1. Ru4ScTa3 (space group Pmmm, No. 47): r2SCAN optical dielectric constant (real part, 633 nm) 15, optical dielectric constant (imaginary part, 633 nm) 20
2. Al6RhZn2 (space group P-62m, No. 189): r2SCAN color coordinate L* 87, CIELAB a* -1, b* -1, C* (CIELAB color) 1
3. BO8P2RbZn (space group P-1, No. 2): r2SCAN per-atom electron population of the occupied Rb(4p) states 6.0, DOS-weighted average of E − E_VBM over occupied Rb 4p states -8.22 eV, per-atom electron population of the occupied Zn(3d) states 9.9, DOS-weighted average of E − E_VBM over occupied Zn 3d states -3.50 eV, per-atom electron population of the occupied B(2p) states 1.1, DOS-weighted average of E − E_VBM over occupied B 2p states -6.73 eV
4. FeMg2O6Sb (space group R3, No. 146): HSE06 highest Fe on-site moment magnitude within atom-centered spheres 4.03 Bohr magnetons, highest O on-site moment magnitude within atom-centered spheres 0.12 Bohr magnetons
5. ordered ScAs0.75P0.25 (space group Cmmm, No. 65): r2SCAN (remark: metallic, and in good metals electrons carry most of the heat) B/G ratio 1.50, longitudinal speed of sound 6.29 km s⁻¹, sound velocity v_T (shear mode) 3.74 km s⁻¹, average speed of sound 4.14 km s⁻¹, T_Debye 454 K, lower limit of lattice thermal conductivity 1.0 W/m-K
6. InPt2Y6 (space group Immm, No. 71): r2SCAN Y–Pt nearest-neighbor distance 2.76 Å, Y–In nearest-neighbor distance 3.14 Å
7. Mg2PdZn3 (space group R-3m, No. 166): r2SCAN K_0 93 GPa
8. B2VW (space group Amm2, No. 38): r2SCAN color coordinate L* 78, CIELAB a* -1, b* 4, C* (CIELAB color) 4
9. ordered Cs3AuBr0.5Cl1.5 (space group C2/m, No. 12): r2SCAN+rVV10 splitting of the top two valence bands 0.01 eV
10. MgZn2Te3 (space group Cc): r2SCAN+rVV10 elastic constant C44 17.8 GPa, elastic constant C55 17.1 GPa, elastic constant C66 22.0 GPa, elastic constant C15 7.1 GPa, elastic constant C25 -6.6 GPa, elastic constant C35 -0.2 GPa
11. Fe3S8 (space group R-3, No. 148): r2SCAN unscreened plasma frequency 0.89 eV, root mean square (RMS) electron velocity on the Fermi surface 2.01 ×10⁵ m/s, ρ_0 × λ 128 ×10⁻¹⁶ Ω m², lowest plasma frequency ω_p 0.81 eV, maximum Drude plasma frequency 1.05 eV, resistivity–mean free path product along the best axis 91.0 ×10⁻¹⁶ Ω m²
12. HfP2S6 (space group Fdd2): r2SCAN+rVV10 hole effective mass along the c axis 1.6 m_0, a-axis hole mass m_h,a 2.4 m_0, hole effective mass along the b axis 3.3 m_0
13. Tl2NiPd3Se6 (space group P-3m1): r2SCAN shifted to the HSE06 gap n_o(589 nm) 4.26, n (E ∥ c, λ = 589 nm) 3.98
14. AgAu6Ba12 (space group Im-3, No. 204): r2SCAN total spin magnetic moment with spin-orbit coupling 0.19 μB per formula unit
15. Ge4La2PtZn3 (space group P-4m2, No. 115): r2SCAN per-atom electron population of the occupied La(5d) states 2.3, band center ε_5d − E_F of occupied La states -2.89 eV, per-atom electron population of the occupied La(4f) states 0.2, band center ε_4f − E_F of occupied La states -1.80 eV, per-atom electron population of the occupied Pt(5d) states 9.0, band center ε_5d − E_F of occupied Pt states -3.53 eV
16. CsO6U2 (space group Imma, No. 74): r2SCAN+U B/G ratio 1.71, longitudinal speed of sound 4.50 km s⁻¹, sound velocity v_T (shear mode) 2.58 km s⁻¹, average speed of sound 2.87 km s⁻¹, T_Debye 317 K, lower limit of lattice thermal conductivity 0.74 W/m-K
17. Cr2ZrS4 (space group C2/m): r2SCAN ΔH_f -1.26 eV/atom
18. Br6CsNdSr (space group P-31c, No. 163): r2SCAN+rVV10 DOS effective mass m_d* of the conduction band 14 m_0, N_c at room temperature 1.3e+21 cm⁻³, energy separation between the two lowest conduction bands 0.00 eV, hole effective mass 4.7 m_0, valence band DOS mass 11 m_0, effective density of states at the valence band edge at room temperature 9.7e+20 cm⁻³
19. AuMg4Pt (space group P4/mmm, No. 123): r2SCAN elastic constant C11 93.7 GPa, elastic constant C12 59.1 GPa, elastic constant C13 48.9 GPa, elastic constant C33 99.1 GPa, elastic constant C44 18.1 GPa, elastic constant C66 26.2 GPa
20. SbSn3Zr5 (space group P63/mcm, No. 193): r2SCAN avg. Bader charge (Zr) 1.13 e, avg. Bader charge (Sn) -1.52 e, avg. Bader charge (Sb) -1.12 e
21. CsErTa6Br18 (space group P-31c): r2SCAN+rVV10 V/N 28.1 A^3/atom
22. MoPtRhV (space group Pmmm, No. 47): r2SCAN calculated band gap 0.00 eV
23. InSe8Zr4 (space group R-3m, No. 166): r2SCAN+rVV10 optical dielectric constant (real part, 633 nm) 11, optical dielectric constant (imaginary part, 633 nm) 8.3
24. Bi4TeY5 (space group Immm, No. 71): r2SCAN+rVV10 imaginary dielectric function ε_2 (interband only) at 3 eV 12, imaginary dielectric function ε_2 (interband only) at 5 eV 8.6